{"formula": "uncovered Pt(111) substrate", "case": "one impact of a neutral 14.3 eV Xe atom, incident at 45° from the normal, on a line that passes 1.84 Å from Pt at the top and 1.91 Å from Pt at the top, slab at 0 K", "xc": "r2SCAN molecular dynamics", "remark": "one trajectory, not a mean", "greatest depth of the Xe (below the host's highest atom, negative above it) [Å]": -1.54, "closest approach of the projectile to any Pt atom [Å]": 2.10, "greatest recoil energy of any of the slab's Pt atoms [eV]": 2.81}